We ran SCAN on TiSnPb2O6 (space group R3m) (remark: doubtful: it includes the strain energy of another functional's geometry) and found that its formation enthalpy is -2.1 eV atom⁻¹.
We ran PBE on CaBaZr2O6 (space group P4/mmm) and found that its electron effective mass m* is 0.51 m_e.
We ran MACE-MPA-0+D3(BJ) (machine-learned potential) on ordered Sn0.5Ge0.5Se2 (space group P-421m) and found that its formation enthalpy is -0.1 eV atom⁻¹.
We ran PBE on Cr2Ta4B (space group Fd-3m) and found that its a-axis length is 11.88 Å.
When ordered In0.2Al0.2Ga0.6Sb (space group Pm) is calculated with CHGNet 0.3.0 (machine-learned potential), the volume is 31 Å^3/atom.
We ran GFN1-xTB (tight binding) on SnSi2Ge3 (space group Imm2) (remark: without LO-TO splitting) and found that its maximum zone-center phonon frequency (no LO-TO splitting) is 351 cm-1.
We ran PBEsol on HfSnSi2O8 (space group Pm) (Pm site ordering, fraction of unlike pairs = 22%) and found that its volume is 10 Å^3/atom.
When Sb2SSeTe (space group R3m) (+1.5% biaxial (0001) strain at constant perpendicular cell length) is calculated with GW (G0W0@PBE), the theoretical band-gap energy is 0.6 eV.
We ran BLYP on ordered Mg0.75Cd0.25O (space group Pm-3m) (ε_biax = -2% in the (001) plane) and found that its volume is 11 Å^3/atom.
When WHfS3Se (space group P3m1) (in the HfZrS3Se lattice) is calculated with rev-vdW-DF2, the density of states N(E) averaged over approximately EF ± 0.2 eV is 0.309 states/eV per atom.
When ordered Hf0.75Zr0.25O2 (space group Pmm2) is calculated with PBE, the energy relative to the ordered I-42m structure is -0.100 meV/atom.
We ran PBEsol on a 2D slab of ordered Ta0.5Nb0.5SeSI2 (+3% in-plane uniaxial strain perpendicular to the shortest lattice vector, other dimensions fixed) (remark: doubtful) and found that its mh* (harmonic average over directions) is 1.549 m_e.
When MoOF2 (space group P4/mmm) (at 3 gigapascals) is calculated with PBE, the density of states N(E) averaged over approximately EF ± 0.2 eV is 0.690 states/eV per atom and the mean carrier speed at the Fermi energy is 4.103 10⁵ m/s.
We ran PBEsol on PtRu5 (space group P-6m2) and found that its density of states N(E) averaged over approximately EF ± 0.2 eV is 0.902 states/eV per atom.
We ran PBE on ordered Mg0.4Cd0.4Hg0.2Se (space group P3m1) and found that its volume is 29 Å^3/atom.
When TiSiC2 (space group P3m1) is calculated with PBE (remark: doubtful), the electron effective mass m* is 0.88 m_e.
We ran PET-OMat-S (machine-learned potential) on CuMgPI (space group P4/mmm) and found that its volume is 21 Å^3/atom.
We ran PBEsol on CsPbI2Br (space group P4/mmm) (at 4 GPa) (remark: without LO-TO splitting) and found that its maximum zone-center phonon frequency (no LO-TO splitting) is 169 cm-1.
When ordered InGa0.5Al0.5O3 (space group Cm) (-3% biaxial (001) strain at constant perpendicular cell length) is calculated with PBEsol, the average nearest-neighbour interatomic distance is 1.896 Å, the shortest In–X distance (X in the first shell) is 2.012 Å and the d_max from In to its first coordination shell is 2.409 Å.
We ran LDA on Al3P2As (space group Cm) (remark: doubtful) and found that its electron effective mass m* is 0.31 m_e.
When ordered In0.5Sc0.25Al0.25N (space group P3m1) is calculated with SevenNet-0 (machine-learned potential), the softest optical mode frequency at q = 0 (negative if unstable) is 62.04 cm-1.
When Lu2O3 (space group P-3m1) is calculated with PBEsol, the ρ is 10.86 g cm⁻³, the average nearest-neighbour interatomic distance is 2.192 Å, the a-axis length is 3.528 Å, the unit-cell edge length c is 5.645 Å and the ⟨d⟩ from the Lu site to its 7 NNs is 2.290 Å. Experimentally, Lu2O3 (phase not stated) has a density of 9.42 g/cm³ (cubic).
When In4B2P5As (space group Pm) is calculated with PET-OMAD-S (machine-learned potential), the volume is 20 Å^3/atom.
When wurtzite SiC (ε_biax = -1.5% in the (10-10) plane) is calculated with PBEsol+D3(BJ), the E_strain is 9.029 meV/atom and the avg. in-plane stress (+ = tension) is -8.894 GPa.